gaseous RuBr2, name: ruthenium dibromide by CCSD(T)//ωB97X-D3(BJ) (remark: not checked against measurements; a ground state's spin is unsure) -> adiabatic IE 9.34 eV